First-principles data

HSE06 run on Al3 Ta1 Ti2 (Cmmm), (010)-oriented surface, d_slab = 17.8 Å finished: work function φ = 4.01 eV
PBEsol run on Sn1 Zr3 (Cmcm), (001)-oriented surface, d_slab = 7.7 Å finished: work function φ = 4.10 eV
AM05 run on O4 Ti1 V1 (C2/m), (001)-oriented surface, d_slab = 12.3 Å finished: work function φ = 5.01 eV
PBEsol run on C2 N1 Ti6 (P42/mnm), (101)-oriented surface, d_slab = 8.7 Å finished: work function φ = 3.40 eV